Simulation summary

Task: estimate the PBE result for a Sb_Ge center (next to 3 C) in Ge3C (R3m, rhombohedral) (1 in every 21 substituted) (remark: doubtful: it includes the strain energy of another functional's geometry).
Answer: energy of substitution 0.51 eV

Task: estimate the PBE result for Ge2SbAuTe5 (P3m1, trigonal).
Answer: D(E) averaged from about 0.4 eV below to about 0.4 eV above EF 0.514 states/eV per atom